{"compound": "MgCp2 adsorbed on bare Ru(0001)", "system": "undissociated, 0.99 molecules/nm²", "method": "rev-vdW-DF2", "remark": "partly dissociated, with a bond stretched by over 18%", "d_min(Mg_ads-Ru_surf) [Å]": 2.60}
{"compound": "MgCp2 adsorbed on bare RuAl(110)", "system": "undissociated, 1.00 molecules/nm²", "method": "rev-vdW-DF2", "remark": "partly dissociated, with a bond stretched by over 18%; at best metastable, as a reacted form is lower in r2SCAN+rVV10", "d_min(Mg_ads-Ru_surf) [Å]": 2.72}